| crystal | space group | case | method | result |
|---|---|---|---|---|
| Mg$_2$HgZn$_3$S$_6$ | No. 156 | - | SevenNet-l3i5 (machine-learned potential) | elastic stiffness constant C$_{44}$ 17.50 GPa; VRH Poisson's ratio 0.344; polycrystalline longitudinal elastic wave velocity v$_l$ 4.733 km s⁻¹; transverse acoustic velocity v$_T$ in polycrystalline form 2.309 km s⁻¹; elastic-constant Debye temperature T$_D$ 274.6 K |
| Ti$_3$W$_3$Si$_4$ | No. 38 | - | PET-OMAD-S (machine-learned potential) | E$_{form}$ -0.60 eV/atom |
| CdHg$_2$Zn$_3$S$_6$ | No. 25 | - | TASK | electron band mass 0.20 m_0 |
| Fr$_2$MnI$_2$Cl$_4$ | No. 139 | (001)-plane biaxial strain: +0.5% | TASK | maximum local spin moment 3.642 μ_B |